Simulation summary

Within LDA, a (11-20)-oriented AlGaNAs surface [P3m1] (5.3 Å film) is found to have a surface formation energy of 0.61 J/m².
HgZn<sub>3</sub>S<sub>4</sub> [P-43m] was studied in PBE, where its calculated band-gap energy equals 1.38 eV.